First-principles data

With r²SCAN+rVV10//rev-vdW-DF2, we obtain for BH3* → BH2* + H* on Ru(10-15) already carrying 11.8 × 10¹⁴ B adatoms/cm² (1.35 nm² surface supercell) (remark: the same calculation in rev-vdW-DF2 missed its lab check on clean surfaces' barriers) an activation barrier relative to the adsorbed reactant of 0.18 eV, an E_TS − E(separately adsorbed products) of 0.36 eV, a saddle-point energy with respect to the gaseous reactant of -2.78 eV and a coverage-induced shift of the transition-state energy from its clean-surface value, both relative to the gas phase of 0.38 eV.
Calculations on an ordered monolayer of C6H6O (R-OH → RO* + ½ H2, R = phenyl) on bare Cu(100) (3.94 molecules per nm², 2 per cell) with r²SCAN+rVV10 on rev-vdW-DF2 geometries (remark: this kind of calculation missed its lab check; such changes were mostly too negative) yield a change in work function after coating (Δφ) of -0.55 eV.
Calculations on dissolved Be in Al (Fm-3m) with RPBE on r²SCAN geometries (remark: the same calculation in r2SCAN missed its lab check on differences between solutes) yield an equilibrium activation energy for diffusion by the vacancy mechanism, relative to its most stable site of 1.04 eV.
Calculations on a germanium dopant on a silicon site complexed with a carbon vacancy (Ge(Si)–V(C)) in 4H-carborundum (#186) (4H host, defect charge -2, C site (C–Si 4 × 1.89 Å) and Si site (Si–C 4 × 1.89–1.90 Å)) with r2SCAN (remark: such values missed their lab check) yield a C 1s BE(defective) − BE(pristine), initial state only, 2-atom mean for the lower-valued of 2 kinds of site at 2.5 Å from the defect centre of -0.93 eV, an initial-state C 1s core-level binding energy shift relative to the pristine crystal for an atom 2.5 Å from the defect center (higher value of 2 inequivalent site types at that distance) of -0.55 eV, an initial-state C 1s core-level binding-energy shift relative to the perfect crystal, averaged over 2 atoms 3.1 Å from the defect center of -0.98 eV, an initial-state C 1s core-level binding-energy shift relative to the perfect crystal, averaged over 2 atoms 3.2 Å from the defect center of -0.43 eV, an initial-state C 1s core-level binding energy shift relative to the pristine crystal for an atom 3.8 Å from the defect center of -0.98 eV and an initial-state C 1s core-level binding energy shift relative to the pristine crystal for an atom 3.9 Å from the defect center of -0.93 eV.
With HSE06-D3(BJ)//r²SCAN+rVV10, we obtain for the etch step (*Si)2(*SiBr)SiBr + F(g) → (*Si)2SiBrF + *SiBr• (F• breaking the Si-Si dimer bond) on Si(100)-(2×1) surface with every surface dimer terminated by one Br per atom (surface unit cell of 1.18 nm²) (remark: not checked against measurements; other bonds change too) a reaction energy relative to the separated reactants of -3.02 eV.
With DD-PBE0 on HSE06 geometries, we obtain for a magnesium dopant on a hafnium site complexed with a niobium dopant on a hafnium site (Mg(Hf)–Nb(Hf)) in monoclinic hafnium(IV) oxide (charge 0, spin 1/2, about C1 symmetry, nucleus: Mg with 6 O at 2.10 to 2.23 Å, part of the defect, 2.17 Å from the atom with the most spin) (remark: this charge is never the stable one) a ²⁵Mg NQCC of -5.09 MHz and a Voronoi atomic spin population ρ of -0.003 electrons.
Calculations on a lithium dopant on a zinc site (Li(Zn)) in ordered inverse spinel dizinc stannate (#91) (Wyckoff 4a site with 6 O neighbours, mean distance 2.12 Å, chemical potentials set to the elemental phases) with rev-vdW-DF2 with HSE06 band edges (remark: not checked against measurements) yield a formation energy with the Fermi level at midgap of 0.08 eV and an energetically most favorable charge state, Fermi level halfway between VBM and CBM of -1 e.
With PBEsol on HSE06 geometries, we obtain for a rhodium dopant on an aluminum site (Rh(Al)) in alpha-aluminum(III) oxide (charge -3, spin 1/2, about C1 symmetry, nucleus: O with 3 Al at 1.81 to 1.83 Å and 1 Rh at 2.05 Å, 2.05 Å from the atom with the most spin) (remark: this charge is never the stable one) a ¹⁷O isotropic hyperfine coupling constant of -2.82 MHz, a ¹⁷O anisotropic HFCC A_aniso (A∥ = A_iso + 2A_aniso) of -6.23 MHz, a ¹⁷O nuclear quadrupole coupling e²Qq/h of -1.15 MHz and a Voronoi atomic spin population ρ of 0.043 electrons.
With r²SCAN+rVV10, we obtain for o-ZrO2 (Pca2₁, polar) (ε_xx = ε_yy = +2% referred to the polar phase's (101) plane, this phase's own lowest-energy orientation) a mean net Bader charge of Zr of 2.69 e and a mean net Bader charge of O of -1.35 e.
With RPBE//r²SCAN+rVV10, we obtain for the reaction H(surface) + HCl(g) → Cl(surface) + H2(g) on diamond(111), with one H on each top C atom, after replacing 13.7 H per nm² by Cl (surface unit cell of 0.88 nm²) (remark: r2SCAN+rVV10 missed its lab check on metals; this coverage is unstable against its neighbours, or a lower structure was missed) a coverage-averaged reaction energy, 0 → this coverage of 2.50 eV and a ΔE_r averaged over the coverage interval starting at 9.1 nm⁻² and ending at this coverage of 4.06 eV.
Calculations on Hf in place of one Si atom 2.1 Å below the Sc-terminated ScSi(010) surface (axes c < a < b, Hf relaxes off the site) with RPBE on rescaled rev-vdW-DF2 geometries (remark: the same calculation in rev-vdW-DF2 missed its lab check on pure metals; a host atom moved far off its site; reference state: run without spin, though it may be magnetic) yield an E_segr from a like site at 5.4 Å depth to this site (negative if exothermic) of -0.66 eV.
Calculations on Tc on Mg's site in MgO (Fm-3m) (net spin 1 μB at charge 0 and 0 μB at charge -1) with HISS yield a mass-weighted atomic displacement between the relaxed 0 and -1 charge states of 1.14 amu^½ Å and a maximum atomic displacement between charge states 0 and -1 of 0.09 angstrom.
With r2SCAN, we obtain for an O atom (bonded to 3 In; 3.00 Å from the defect) (the higher in coupling of 2 such) at an O vacancy (charge +2; the missing O was bonded to 3 In and 1 Zn; nearest metals Zn at 2.0 Å, In at 2.4 Å, In at 2.5 Å, In at 2.6 Å and In at 3.3 Å) in amorphous In-Zn oxide (In:Zn = 2:1) (remark: such values missed their lab check; a learned potential made the glass) a ¹⁷O quadrupole coupling constant (C_Q) of 4.24 MHz and a η (EFG) of 0.26.
Calculations on the reaction CH3N(CH2)CH3* → CH3N(CH2)CH2* + H* on Al-terminated NiAl(100) with RPBE//rev-vdW-DF2 (remark: not checked against measurements) yield a reaction energy with each species adsorbed separately of -0.51 eV.
Calculations on the reaction Ir(MeCp)(cod)* → Ir(cyclo[CCH2CH2CHCHCH2CH2CH])(MeCp)* + H* on Ir(211) (cod: 1,5-cyclooctadiene) with harmonic transition-state theory on r²SCAN+rVV10//rev-vdW-DF2 (remark: the same calculation in rev-vdW-DF2 missed its lab check on barriers; an adsorbate's ring lies on the surface, and has nearly left its metal) yield a log10(k_f/s⁻¹) at 200 °C of 11.2, a log10(k_f/s⁻¹) at 300 °C of 11.5, a log10(k_f/s⁻¹) at 400 °C of 11.8 and a log10 of the backward rate constant in site⁻¹ s⁻¹ at 300 °C and unit coverages of -4.8.
With HSE06, we obtain for an iridium dopant on a cerium site (Ir(Ce)) in fluorite ceric oxide (remark: spin-orbit coupling matters here, and is left out; less sure for a partly filled d or f shell; r2SCAN misplaces the host's 4f levels; a charge may not be stable; the host's gap may be too narrow) a (+2/+1) CTL above the VBM of 2.00 eV, a (+2/+1) CTL below the CBM of 1.63 eV, a (+1/0) CTL above the VBM of 2.01 eV, a (+1/0) CTL below the CBM of 1.62 eV, a (−1/−2) CTL above the VBM of 2.70 eV and a (−1/−2) CTL below the CBM of 0.93 eV.